compound & space group & method & result & experimental value \\
\hline
Ti$_{3}$B$_{5}$C & No. 189 & GGA-PBE & crystallographic density D$_{x}$ 4.62 g/cc; E$_{compound}$ − E$_{competing}$ phases 93 meV per atom; cohesion energy 6.99 eV/atom; N(E$_{F}$) 0.27 per eV per atom & - \\
LiCu3S2 & P21 & HSE & calculated lowest direct bandgap 1.47 eV & - \\
Sr4Mn4O11 & Cmmm & r2SCAN+U & largest atomic magnetic moment 3.06 Bohr magnetons; magnetization 0.72 T; abs((N_↑ − N_↓)/(N_↑ + N_↓)) at E$_{F}$ 100 %; E(lowest non-FM order) − E(FM) 27 meV per magnetic atom & - \\
anti-Ruddlesden-Popper Sr4Sb2O & I4/mmm & r2SCAN+rVV10 & mean atomic volume 30.2 Å^3/atom & - \\
Ba4Mn2TiSiO12 & R-3m & r²SCAN & net magnetic moment μ 0.00 Bohr magnetons per atom & - \\
MgFe$_{2}$O$_{4}$ & No. 160 & r2SCAN+U & largest atomic magnetic moment 3.97 Bohr magnetons; magnetization 0.78 T; E(lowest non-FM order) − E(FM) -128 meV per magnetic atom & MgFe2O4 (spinel, Fd-3m): ordered moment 3.89 μB (for Fe, Fe3+ on tetrahedral A site, 14 mol% Mg on A sites, neutron diffraction), saturation magnetisation 0.138 T (298 K, depends on heat treatment) \\
Cs$_{2}$PbBrF$_{5}$ & No. 8 & G₀W₀@HSE06 & minimum direct G0W0 band gap (HSE06 starting point) 6.23 eV; minimum direct gap minus fundamental gap (G0W0 on HSE06) 0.02 eV & - \\
inverse Heusler Fe$_{2}$NiSi & - & r²SCAN & crystallographic density D$_{x}$ 7.41 g/cc; cohesion energy 4.97 eV/atom; N(E$_{F}$) 0.43 per eV per atom & - \\
Cu$_{2}$CoO$_{4}$ & No. 2 & r2SCANh & net magnetic moment μ 0.00 Bohr magnetons per atom & - \\
ZnMnSn2O6 & R3 & r2SCAN+U & enthalpy of formation -1.89 eV/atom & - \\
ThVN3 & Pm-3m & r²SCAN & crystallographic density D$_{x}$ 9.47 g/cc; cohesion energy 6.38 eV/atom; N(E$_{F}$) 0.157 per eV per atom & - \\
RbGdHgS$_{3}$ & No. 63 & r²SCAN & crystallographic density D$_{x}$ 5.37 g/cc; E$_{compound}$ − E$_{competing}$ phases 22 meV per atom; cohesion energy 3.82 eV/atom & - \\